First-principles data

At the r2SCAN+rVV10 level, MgAl4As4Te in Pca21 shows an E_form of -0.65 eV/atom.
According to r2SCAN+rVV10, Cu2HgSnTe4 in Pc (NM calculation) has an E_form of -0.15 eV/atom.
At the r²SCAN level, Ca47Sc2Al17 in P1 shows an E_form of -0.15 eV/atom.
According to rev-vdW-DF2, NbSeTe in P21/m has an E_form of -0.65 eV/atom.